| compound | system | theory | remark | alloy formation energy referenced to the corresponding Al2TeSe and Ga2TeSe sheets [meV/atom] |
|---|---|---|---|---|
| Al1 Ga3 Se2 Te2 | 2D sheet | DFT-r2SCAN | doubtful: it includes the strain energy of another functional's geometry | 12.59 |